{"compound": "Mo", "space_group": "Im-3m", "system": "solute Ge on the (110) surface, unreconstructed, with the step along [1-11], on the vicinal (5 4 -1) surface with terraces 11.5 Å wide, one Ge per 8.1 Å of step, with Ge in place of a top-layer Mo atom at the step's foot", "method": "DFT-PBEsol", "height above the unrelaxed step edge [Å]": -1.93, "offset from the unrelaxed step edge towards the lower terrace [Å]": 1.53, "shortest Ge-Mo distance [Å]": 2.66}